DFT results

Task: estimate the RPBE//r2SCAN+rVV10 result for the etch step (*O)3SiF + HF(g) + H2O(g) → (*O)2SiF2 + *OH + H2O(g) (HF breaking the Si-O back bond, with H2O as the proton's relay; biaxially strained by -2%) on SiO2(101) surface in the α-cristobalite phase with a silanol number of 4.9 OH/nm² (single silanols) (A_cell = 1.57 nm²) (remark: r2SCAN+rVV10 missed its lab check on barriers; a better way to the gas may need less).
Answer: overall activation energy (maximum energy rise from any state to any later state, desorption included) 1.72 eV

Q: What does optB88-vdW//rev-vdW-DF2 give for CH2CHC on the (111) surface of platinum (remark: the same calculation in rev-vdW-DF2 missed its lab check)?
A: The ΔEf [CH4(g)/H2(g) reference] is 2.67 eV.

Q: What does HISS give for a vacant As site close to the coherent, pseudomorphic In0.5Ga0.5P/GaAs(001) interface (depth 7.7 Å in GaAs from interface 1, 4 Ga nearest neighbours) (remark: one site in one model; the defect moves or rebonds away from this site; not converged with the cell's size; the same calculation in HSE06 missed its lab check)?
A: The energy of the -1/-3 transition level relative to the valence-band edge of GaAs is 1.03 eV.

Task: estimate the ωB97M-V//ωB97X-D3(BJ) result for the gas-phase dissociation SiF2(NMe2)⁺ → SiF2 + NMe2⁺ (rearranged) (remark: not checked against measurements).
Answer: fragmentation energy at 0 K 0.60 eV

Q: What does HSE06 ΔSCF on r2SCAN+rVV10 geometries give for a surface N atom (bonded to 2 Al, and to C of the adsorbate; 0.1 Å above the adsorbate-free surface's top heavy atom; one of 2 alike) beside reacted hexafluorobutadiene (split into 3 × F (on Al) and C4F3 (on Al and N)) on clean AlN(10-10) slab (adsorbate coverage of 1.08 per nm²) (remark: its lab check passed, but had no case like this; other products may be lower)?
A: The N 1s binding energy (referenced to the vacuum level of the adsorbate-free surface, calibrated to one measured line) is 403.23 eV and the N 1s core-level shift with respect to the substrate line is 2.11 eV.

Task: estimate the BEEF-vdW on rev-vdW-DF2 geometries result for an ordered monolayer of the carboxylic acid C8H8O2 (R-COOH → RCOO* + H*, R = benzyl, H* on a surface anion) on unmodified Cu2O (111) surface (grafting density 4.84 molecules/nm², 3 per simulation cell) (remark: this kind of calculation missed its lab check; such changes were mostly too negative; a non-stoichiometric surface may be more stable; not every molecule is bonded to the surface; protons moved, so the layer isn't quite the equation's product; includes a rearrangement of the surface).
Answer: work function shift ΔΦ on coating (vacuum-level step, excluding band bending) -1.12 eV

Task: estimate the harmonic transition-state theory on RPBE//rev-vdW-DF2 result for the reaction Ru(Me-amd)2(CO)2* → Ru(Me-amd)2(CO)* + CO* on Ru(10-15) precovered with 1.8 Me-amd per nm² (1.69 nm² cell, Me-amd: N,N'-dimethylacetamidinate) (remark: may be too fast, as any rise to the separated fragments isn't counted; the reactant is unbound in this method, so this means little).
Answer: log10(kf/s⁻¹) at 200 °C 5.3, log10(kf/s⁻¹) at 300 °C 6.6 and log10(kf/s⁻¹) at 400 °C 7.5

Task: estimate the r2SCAN result for an O atom (bonded to 3 Ga at 1.80 to 2.08 Å) in amorphous In-Ga-Zn-O (In:Ga:Zn = 1:4:1) (defect-free quenched configuration #7) (remark: such values missed their lab check; a learned potential made the glass).
Answer: ¹⁷O quadrupole coupling constant (C_Q) 4.48 MHz and quadrupolar asymmetry parameter ηQ 0.37

Q: What does RPBE on r2SCAN geometries give for a recoiling Sb atom in Sb2Te3 (tetradymite structure, bonded to 6 Te, 140-atom cell at 0 K, at r2SCAN+rVV10's lattice, kicked about 3° off [10-10], 42° from pointing at a bonded neighbour, on a line that passes 2.1 Å from the Te atom 2.4 Å ahead, one trajectory after a recoil of 9.95 eV) (remark: not checked against measurements)?
A: The trajectory's peak potential energy above that of the defect-free crystal is 7.00 eV.

Task: estimate the r2SCAN molecular dynamics result for one impact of a neutral 50 eV Ar atom on β-Si3N4(0001) with 6.0 OH and 6.0 NH per nm² (incident along the normal, aimed at a point 0.1 Å from the highest Si atom, on a line that passes 0.96 Å from O 1.2 Å above the top and 1.84 Å from H 1.1 Å above the top, slab at 0 K, depths below the host's highest atom, negative above it) (remark: one trajectory, not a mean).
Answer: ΔPE at 215.9 fs 15.93 eV

Q: What does r2SCAN+rVV10 give for ZrO2 (Pca2₁) doped with Ti at 12.5% of the cation sublattice (uniform cation-plane-crossing switching path through Pbcm (oxygen crosses), (111) film, ε_biax = -2%, one quasirandom Zr28Ti4O64 cell) (remark: this method missed its lab check; real films switch at far lower fields)?
A: The intrinsic switching field from the maximum slope of the energy path, forward is 10.7 MV/cm and the ideal coercive field from the steepest point of the switching energy profile, backward is 10.4 MV/cm.

Q: What does optB86b-vdW on r2SCAN geometries give for dissolved Rh in IrSi (Pnma) (rich limits set by the pure elements or spontaneous vacancies, ignoring other compounds) (remark: the same calculation in r2SCAN missed its lab check; this route is in doubt)?
A: The activation energy for Ir-vacancy-mediated diffusion at equilibrium under Ir-rich conditions, referenced to the most stable site is 4.30 eV, the equilibrium activation energy for diffusion by the Si vacancy mechanism, relative to its most stable site (Ir-rich limit) is 4.53 eV, the equilibrium activation energy for diffusion by the Ir vacancy mechanism, relative to its most stable site (Si-rich limit) is 3.00 eV and the activation energy for Si-vacancy-mediated diffusion at equilibrium under Si-rich conditions, referenced to the most stable site is 8.41 eV.

Task: estimate the ωB97M-V/SMD//B3LYP-D4 result for HF2⁻-mediated Sc–N bond scission in the ScN model cluster ScCl2(H2O)-NHSc(OH)2(H2O) in water (3 additional explicit water molecules, 1 M etchant, pathway in which the metal first binds the incoming group) (remark: this method missed its lab check; rough, as its top isn't a saddle; the metal has fewer neighbors than in many solids, so may react far more easily than its film; the metal may hold too few waters; ωB97M-V's barriers on metals are below measured ones; forms with a further bridge, which can be much lower, were left out).
Answer: gas-phase electronic energy term in the Gibbs free energy barrier ΔG‡ at 25 °C 72.9 kJ mol⁻¹, solvation contribution to the Gibbs free energy of activation (implicit solvent, 25 °C) -4.6 kJ mol⁻¹, ZPE part of the Gibbs barrier (25 °C) -7.3 kJ mol⁻¹, thermal enthalpy part of the Gibbs energy barrier at 25 °C -1.3 kJ mol⁻¹ and entropic component of the activation free energy (−TΔS, 25 °C) 1.1 kJ mol⁻¹

Q: What does r2SCAN+rVV10 give for a shorted capacitor of tetragonal (P4mm) PbTiO3 (001) between Pt(001) electrodes (17 cation planes thick, ending in PbO, fcc Pt strained to fit the film, abrupt single-domain model, with Ba in place of all the outermost cations at its top interface, polarized away from the top interface) (remark: not checked against measurements)?
A: The out-of-plane polarisation at the film centre normalised to the bulk value is 93 %.

Task: estimate the PBEsol on r2SCAN geometries result for Ge migration by the vacancy mechanism in Ti2AlN (P63/mmc) (on Al's site, paired with a vacancy of Al) (remark: the same calculation in r2SCAN missed its lab check; diffusion in real samples may be far faster).
Answer: Q with thermal equilibrium vacancies (relative to bulk Al) 3.78 eV

Task: estimate the r2SCAN result for NbN (Fm-3m) (in compression along [100], other stresses relaxed) (remark: in r2SCAN the structure is unstable, or nearly so, even before it's strained).
Answer: energy increase ΔE over the unstrained state at 12% compressive strain 500.3 meV per atom, energy increase ΔE over the unstrained state at 14% compressive strain 738.9 meV per atom, energy increase ΔE over the unstrained state at 16% compressive strain 1049.5 meV per atom, energy increase ΔE over the unstrained state at 18% compressive strain 1440.3 meV per atom, energy increase ΔE over the unstrained state at 20% compressive strain 1931.2 meV per atom and energy increase ΔE over the unstrained state at 22% compressive strain 2529.9 meV per atom